1. a-SiO$_{2}$ slab with 4.1 surface OH per nm², reaction O-H* + Ru(EtCp)(dmpd) → O-Ru(EtCp)* + Hdmpd (Ru(EtCp)(dmpd) = (2,4-dimethylpentadienyl)(ethylcyclopentadienyl)ruthenium) at a full inhibitor layer of trimethoxy(propyl)silane (bound by Si(nPr)(OMe)3 + H* → SiC5H13O2* + CH4O; 2.8 per nm²), less one molecule per cell,, 1.45 nm² cell: r²SCAN+rVV10 (remark: one patch of a glass that a learned potential made; the slab has a lower form) length of the reacting H–C bond in the transition-state structure 1.41 Å, length of the reacting Ru–O bond in the transition-state structure 3.22 Å, length of the reacting O–H bond in the transition-state structure 1.45 Å, transition-state Ru···C separation, minimum of 5 reacting pairs 2.14 Å, largest of 5 reacting Ru–C interatomic distances at the saddle point 2.23 Å